Simulation summary

Cd5 Pb1 Se2 Sn4 Te8 (#38) was studied in vdW-DF, where its density of states within about 0.4 eV of the Fermi energy equals 0.189 states/eV per atom. Within HISS, a (110)-oriented Co2 Cu1 Pt2 surface (#44) (6.4 Å thick film) is found to have a computed band gap of 0.00 eV. Ga1 In2 Sr4 (#166) was studied in r²SCAN, where its density of states within about 0.2 eV of the Fermi energy equals 0.880 states/eV per atom. The point defect Va_{Se}^{0} in ordered Cd0.25Hg0.25Zn0.5Se (#111) (32-atom supercell, elemental reference states) was studied in HSE06 (remark: doubtful: it includes the strain energy of another functional's geometry), where its formation energy equals 2.07 eV. a (10-10)-oriented Al1 Mg1 Y4 Zn2 surface (#166) (5.9 Å thick film) was studied in r²SCAN, where its vacuum work function equals 3.29 eV. Ga1 Nb6 Ti1 (#38) was studied in HSE03, where its density of states within about 0.4 eV of the Fermi energy equals 0.909 states/eV per atom. Within GGA-PBEsol, the point defect I_{S} (next to 1 Ca and 3 Mo) in Ca1 Mo6 S8 (#148) (I doping level: 6.25%) is found to have a density of states within about 0.4 eV of the Fermi energy of 0.485 states/eV per atom. SrAl4Ga2 (Pmm2) was studied in HSE06 (remark: doubtful: it includes the strain energy of another functional's geometry), where its formation enthalpy equals -0.18 eV/atom.